DFT results

## Cl<sub>2</sub>Cs<sub>2</sub>GeI<sub>4</sub> (I4/mmm)
r2SCAN+rVV10 results
density: 4.45 g/cm³
energy above competing phases: 53 meV/atom
cohesive energy: 2.73 eV/atom

## CaF<sub>3</sub>Li (R3c)
r2SCAN+rVV10 results
density: 3.16 g/cm³
energy above competing phases: 78 meV/atom
cohesive energy: 5.08 eV/atom

## BaVO3 (Pm-3m)
DFT-PBE results
density: 6.37 g/cm³
energy above competing phases: 111 meV/atom
cohesive energy: 5.99 eV/atom
states at Fermi level: 0.36 per eV per atom

## BeNiSi<sub>2</sub>Th (I-4m2)
DFT (r2SCAN) results
density: 7.62 g/cm³
cohesive energy: 5.42 eV/atom
states at Fermi level: 0.228 per eV per atom

## U3P3S (R3c)
DFT-PBE results
density: 10.11 g/cm³
energy above competing phases: 7 meV/atom
cohesive energy: 5.72 eV/atom
states at Fermi level: 1.58 per eV per atom

## GdIr<sub>4</sub>Sc (F-43m)
DFT (r2SCAN) results
density: 15.49 g/cm³
energy above competing phases: 36 meV/atom
cohesive energy: 6.89 eV/atom
states at Fermi level: 0.50 per eV per atom

## BiCsS<sub>4</sub>Zr (Pmc2<sub>1</sub>)
r2SCAN+rVV10 results
density: 4.98 g/cm³
energy above competing phases: -5 meV/atom
cohesive energy: 4.41 eV/atom

## sodium hexachloromolybdate(III) (P6<sub>3</sub>/mcm)
r2SCAN+rVV10 results
density: 2.36 g/cm³
energy above competing phases: 18 meV/atom
cohesive energy: 3.50 eV/atom